First-principles data

Si(100)-(2×1), with one Cl on each dimer atom, C atom (in CH3AlCl; bonded to 3 H and Al) of reacted AlMe2Cl (split into CH3AlCl2 (with Cl from the slab, with no bond to the surface) and CH3 (on Si)), coverage 0.85 per nm² by r²SCAN+rVV10 (remark: other products may be lower) -> bond length d(C-H) 1.09 angstrom, bond length d(C-Al) 1.93 angstrom, z − z(top heavy atom of the adsorbate-free surface) 2.7 angstrom
amorphous Al2O3 with 7.2 OH per nm², MoOCl4 adsorbed on a full inhibitor layer of acetylacetone (enol) (bound by Hacac + OH* → C5H7O2* + H2O; 3.6 per nm²), 1.11 nm² cell by HSE06-D3(BJ)//r²SCAN+rVV10 (remark: not checked against measurements; one patch of a glass that a learned potential made; the adsorbed precursor is ionized, so this holds only at about one per cell; the slab has a lower form) -> molecular adsorption energy, E(surface + molecule) − E(surface) − E(molecule) -1.02 eV